DFT results

MoSe in P6$_3$/m by r²SCAN+rVV10 -> enthalpy of formation -0.47 eV atom⁻¹ [lab value: Mo6Se6 (phase not stated): formation enthalpy -478.4 kJ/mol, or -0.4132 eV/atom (298 K, fluorine combustion calorimetry)]
Cr$_2$MnGe in Cmcm by r²SCAN -> enthalpy of formation -0.04 eV atom⁻¹
La$_2$Th$_2$Pu in Immm by r²SCAN+rVV10 -> enthalpy of formation 0.04 eV atom⁻¹
BiPtTiO$_6$ in C2 by r²SCAN+rVV10 -> enthalpy of formation -1.72 eV atom⁻¹
Co$_4$AsO$_7$ in F$\bar{4}$3m by r²SCAN+U -> enthalpy of formation -1.13 eV atom⁻¹
LiCa$_3$RuO$_6$ in R$\bar{3}$c by r²SCAN -> enthalpy of formation -2.52 eV atom⁻¹
Hf$_3$MoAs$_6$ in Pmc2$_1$ by r²SCAN+rVV10 -> enthalpy of formation -0.78 eV atom⁻¹
BaCu$_2$S$_2$ in Pnma by r²SCAN+rVV10 -> enthalpy of formation -1.14 eV atom⁻¹
HfSbSiSe$_6$ in P$\bar{1}$ by HSE06+D3 -> enthalpy of formation -0.72 eV atom⁻¹
LaAuS in I4$_1$/acd by r²SCAN+rVV10 -> enthalpy of formation -1.71 eV atom⁻¹
TiWO$_5$ in P$\bar{1}$ by r²SCAN+rVV10 -> enthalpy of formation -2.76 eV atom⁻¹
Li$_2$CdSnTe$_4$ in Pmn2$_1$ by r²SCAN+rVV10 -> enthalpy of formation -0.64 eV atom⁻¹
Sc$_9$B in C2/m by r²SCAN -> enthalpy of formation -0.10 eV atom⁻¹
Al2SeF4 in C2/m by r²SCAN+rVV10 -> enthalpy of formation -3.17 eV atom⁻¹
Sr$_2$La$_2$NbAs$_5$ in Pmc2$_1$, no spin by r²SCAN -> enthalpy of formation -1.37 eV atom⁻¹
YCoMnF7 in P21/c by r²SCAN+U -> enthalpy of formation -3.38 eV atom⁻¹
Cu$_2$ZnO$_4$ in Fd$\bar{3}$m by r²SCAN -> enthalpy of formation -0.93 eV atom⁻¹
InB in P2/m by r²SCAN -> enthalpy of formation 0.05 eV atom⁻¹
Au2Al3Si5 in P2/c by r²SCAN -> enthalpy of formation -0.15 eV atom⁻¹
Li$_3$Ni$_2$As$_2$Cl in I4/mmm by r²SCAN -> enthalpy of formation -0.89 eV atom⁻¹
PtGeO$_4$ in P$\bar{4}$2$_1$m, no spin by r²SCAN -> enthalpy of formation -1.22 eV atom⁻¹
Ga2Te in I41/amd by r²SCAN+rVV10 -> enthalpy of formation -0.23 eV atom⁻¹
Al$_2$NbVTe$_6$ in P1 by r²SCAN+rVV10 -> enthalpy of formation -0.46 eV atom⁻¹
ScCo$_2$Sn in P4/mmm by r²SCAN -> enthalpy of formation -0.34 eV atom⁻¹
Ca$_3$S$_4$ in P2/m, no spin by r²SCAN+rVV10 -> enthalpy of formation -2.01 eV atom⁻¹
Al$_3$Sn$_2$F$_{17}$ in Cm by r²SCAN -> enthalpy of formation -3.26 eV atom⁻¹
VF$_4$ in P2$_1$/c by r²SCAN -> enthalpy of formation -3.11 eV atom⁻¹ [lab value: formation enthalpy -335.4 kcal/mol (298 K)]
Cd$_4$AsSe$_2$I in I$\bar{4}$2m by r²SCAN+rVV10 -> enthalpy of formation -0.52 eV atom⁻¹
Mn$_3$AlAs$_3$ in C222$_1$ by r²SCAN+rVV10 -> enthalpy of formation -0.43 eV atom⁻¹
Cu$_2$O in Pn$\bar{3}$m, no spin by r²SCAN -> enthalpy of formation -0.49 eV atom⁻¹ [lab value: Cu2O (cuprite, Pn-3m): formation enthalpy -168.6 kJ/mol, or -0.5825 eV/atom (298 K)]
BaFe$_2$S$_4$ in Cccm by r²SCAN -> enthalpy of formation -1.18 eV atom⁻¹
NbMoN$_2$ in P$\bar{6}$m2 by r²SCAN -> enthalpy of formation -0.85 eV atom⁻¹